Calculated properties

TiRb2Br6 in Fm-3m; an optimally tuned hybrid (PBE-based); tuned share of exact exchange at short range: 41.9 %; spread of the Wannier function that it's tuned on: 1.85 Å²